Calculated properties

Compound & Space group & System & Theory & Remark & Result \\
\hline
beta-N₄Si₃ & P6₃/m & defect pair of a missing N atom and a Hf-for-Si substitution, at the N site with 3 Si neighbors (average distance 1.74 Å), spin moment 1 μB in the -2 charge state and 0 μB in the -3 charge state & HSE06 hybrid DFT & such values missed their lab check & emission linewidth at 0 K for hole capture by the -3 charge state 0.63 eV \\
rock-salt MgO & - & Co-for-Mg substitution, M_tot = 3 μ_B at q = 0, M_tot = 2 μ_B at q = -1 & HISS & such values missed their lab check & emission linewidth at 0 K for hole capture by the -1 charge state 0.75 eV \\
alpha-GaN & - & defect pair of an interstitial H atom and a Sn-for-Ga substitution, total spin moment of 1 μB in the +1 charge state and 0 μB in the 0 charge state, with a metastable structure in the +1 charge state & HSE06 hybrid DFT & one charge is never the lowest (negative U); such values missed their lab check & luminescence band width at 0 K for capture of an electron by the defect with charge +1 0.57 eV \\
monoclinic HfO₂ & - & defect pair of a missing O atom and a Ti-for-Hf substitution, at the O site with 3 Hf neighbors (average distance 2.08 Å), spin moment 0 μB in the +2 charge state and 1 μB in the +1 charge state & DD-r2SCAN & the host also self-traps holes; such values missed their lab check & emission linewidth at 0 K for hole capture by the +1 charge state 0.57 eV \\
4H-CSi & - & defect pair of a Mg-for-Si substitution and a Mg-for-Si substitution, one Si(h) and one Si(k) site, total magnetic moment 2 μB in charge state 0 and 3 μB in charge state -1, metastable configuration for charge -1 & DD-r2SCAN & the spin is unsure; may be a broken-symmetry spin state; such values missed their lab check & luminescence band width at 0 K for capture of an electron by the defect with charge 0 0.38 eV; emission linewidth at 0 K for hole capture by the -1 charge state 0.35 eV \\
rutile O₂Sn & P4₂/mnm & Ca-for-Sn substitution, M_tot = 3 μ_B at q = +1, M_tot = 2 μ_B at q = 0 & r2SCAN meta-GGA & the spin is unsure; a lower electronic state was found; one charge would lose its carrier to a band; such values missed their lab check & luminescence band width at 0 K for capture of an electron by the defect with charge +1 0.35 eV \\
HfSiO4 & I41/amd & Si on Hf's site, net spin 2 μB at charge +2 and 1 μB at charge +1 & DD-r2SCAN & the same atoms are lower as another defect; such values missed their lab check & luminescence band width at 0 K for capture of an electron by the defect with charge +2 0.57 eV \\
zinc-blende Si₀.₅Ge₀.₅ & - & Ir-for-Si substitution, ordered compound, not a random alloy, M_tot(q = +1) = 0 μB, M_tot(q = 0) = 1 μB & HISS & such values missed their lab check & luminescence band width at 0 K for capture of an electron by the defect with charge +1 0.10 eV; emission linewidth at 0 K for hole capture by the 0 charge state 0.10 eV \\
diamond cubic Si & - & defect pair of Se on a lattice site and N on a lattice site, M_tot = 0 μ_B at q = +1, M_tot = 1 μ_B at q = 0 & r2SCAN meta-GGA & depends on the cell's size; such values missed their lab check & emission linewidth at 0 K for hole capture by the 0 charge state 0.05 eV \\
C & Fd3̄m & Ir on a lattice site, M_tot = 1 μ_B at q = 0, M_tot = 0 μ_B at q = -1 & HISS & such values missed their lab check & luminescence band width at 0 K for capture of an electron by the defect with charge 0 0.21 eV; emission linewidth at 0 K for hole capture by the -1 charge state 0.17 eV \\
zinc-blende AsGa & F4̄3m & defect pair of an interstitial H atom and a N-for-As substitution, M_tot = 0 μ_B at q = +1, M_tot = 1 μ_B at q = 0 & HISS & such values missed their lab check & luminescence band width at 0 K for capture of an electron by the defect with charge +1 0.12 eV; emission linewidth at 0 K for hole capture by the 0 charge state 0.21 eV \\
wurtzite AlN & - & defect pair of a missing N atom and a Be-for-Al substitution, M_tot = 1 μ_B at q = +1, M_tot = 0 μ_B at q = 0 & DD-r2SCAN & such values missed their lab check & luminescence band width at 0 K for capture of an electron by the defect with charge +1 0.58 eV; emission linewidth at 0 K for hole capture by the 0 charge state 0.57 eV \\
baddeleyite (O₂Zr) & - & C-for-O substitution, 4-fold Zr-coordinated O site, mean distance 2.21 Å, total magnetic moment 1 μB for q = +1 and 0 μB for q = 0, metastable configuration for q = +1 & DD-r2SCAN & one charge is never the lowest (negative U); such values missed their lab check & luminescence band width at 0 K for capture of an electron by the defect with charge +1 0.52 eV \\
corundum (Al₂O₃) & - & defect pair of a missing O atom and a F-for-O substitution, M_tot = 1 μ_B at q = +2, M_tot = 0 μ_B at q = +1 & r2SCAN meta-GGA & the pair isn't bound at some charges; such values missed their lab check & luminescence band width at 0 K for capture of an electron by the defect with charge +2 0.75 eV; emission linewidth at 0 K for hole capture by the +1 charge state 0.77 eV \\
zinc-blende GaP & F-43m & Pd on Ga's site, net spin 2 μB at charge -1 and 1 μB at charge -2 & DD-r2SCAN & the spin is unsure; such values missed their lab check & luminescence band width at 0 K for capture of an electron by the defect with charge -1 0.13 eV; emission linewidth at 0 K for hole capture by the -2 charge state 0.14 eV \\
beta-Ga₂O₃ & C2/m & defect pair of a missing O atom and a Ca-for-Ga substitution, Ga site: 6-fold O coordination, mean distance 2.00 Å, O site: 3-fold Ga coordination, mean distance 1.87 Å, net moment 1 μB (q = 0) and 0 μB (q = -1), metastable geometry for q = 0 & DD-r2SCAN & one charge is never the lowest (negative U); the host also self-traps holes; such values missed their lab check & emission linewidth at 0 K for hole capture by the -1 charge state 0.53 eV \\
zinc-blende CdTe & - & Au-for-Cd substitution, M_tot = 1 μ_B at q = 0, M_tot = 0 μ_B at q = -1 & r2SCAN meta-GGA & such values missed their lab check & luminescence band width at 0 K for capture of an electron by the defect with charge 0 0.09 eV; emission linewidth at 0 K for hole capture by the -1 charge state 0.08 eV \\
anatase TiO2 & I41/amd & Co on Ti's site, net spin 4 μB at charge -1 and 3 μB at charge -2 & HSE06 hybrid DFT & the host also self-traps holes; such values missed their lab check & emission linewidth at 0 K for hole capture by the -2 charge state 0.56 eV \\
GaInO₄Zn & P2/m & defect pair of a N-for-O substitution and a Li-for-Zn substitution, cation-ordered cell, O site with 2 Ga + 2 Zn neighbours and average bond length 2.03 Å, M = 1 μB at charge -1, M = 0 μB at charge -2 & HISS & the pair isn't bound at some charges; such values missed their lab check & emission linewidth at 0 K for hole capture by the -2 charge state 0.49 eV \\
cubic In₂O₃ & - & defect pair of a missing In atom and a Ga-for-In substitution, In sites: CN = 6 to O, d_avg = 2.18 Å, and CN = 6 to O, d_avg = 2.19 Å, M = 1 μB (q = -2), 0 μB (q = -3), metastable at q = -2 & DD-r2SCAN & one charge is never the lowest (negative U); the host also self-traps holes; such values missed their lab check & emission linewidth at 0 K for hole capture by the -3 charge state 0.44 eV \\
hexagonal La₂O₃ & P3̄m1 & vanadium-for-La substitution, M_tot = 1 μ_B at q = +1, M_tot = 2 μ_B at q = 0 & HSE06 hybrid DFT & the host also self-traps holes; such values missed their lab check & emission linewidth at 0 K for hole capture by the 0 charge state 0.56 eV \\
zinc-blende InP & F4̄3m & Bi-for-In substitution, M_tot = 1 μ_B at q = +1, M_tot = 0 μ_B at q = 0 & r2SCAN meta-GGA & such values missed their lab check & luminescence band width at 0 K for capture of an electron by the defect with charge +1 0.14 eV; emission linewidth at 0 K for hole capture by the 0 charge state 0.14 eV \\
rutile GeO₂ & P4₂/mnm & Fe-for-Ge substitution, total spin moment of 2 μB in the 0 charge state and 3 μB in the -1 charge state, with a metastable structure in the -1 charge state & DD-r2SCAN & a lower electronic state was found; such values missed their lab check & luminescence band width at 0 K for capture of an electron by the defect with charge 0 0.72 eV; emission linewidth at 0 K for hole capture by the -1 charge state 0.64 eV \\
α-quartz O₂Si & P3₂21 & defect pair of an interstitial Li atom and a Mg-for-Si substitution, M_tot = 1 μ_B at q = 0, M_tot = 0 μ_B at q = -1 & r2SCAN meta-GGA & such values missed their lab check & luminescence band width at 0 K for capture of an electron by the defect with charge 0 0.56 eV \\
cubic Y2O3 & Ia-3 & interstitial O, net spin 1 μB at charge -1 and 0 μB at charge -2 & HSE06 hybrid DFT & one charge is never the lowest (negative U); such values missed their lab check & luminescence band width at 0 K for capture of an electron by the defect with charge -1 0.64 eV \\
Ge-I & - & defect pair of S on a lattice site and Al on a lattice site, M_tot = 0 μ_B at q = +1, M_tot = 1 μ_B at q = 0 & HISS & such values missed their lab check & luminescence band width at 0 K for capture of an electron by the defect with charge +1 0.06 eV; emission linewidth at 0 K for hole capture by the 0 charge state 0.07 eV \\
ordered Hf₀.₅Zr₀.₅O₂ & Pc & N-for-O substitution, at an O site coordinated by 2 Hf and 1 Zr (mean distance 2.11 Å), magnetic moment 1 μB in charge state 0 and 0 μB in charge state -1, metastable configuration in charge state -1 & HSE06 hybrid DFT & one charge is never the lowest (negative U); such values missed their lab check & luminescence band width at 0 K for capture of an electron by the defect with charge 0 0.54 eV \\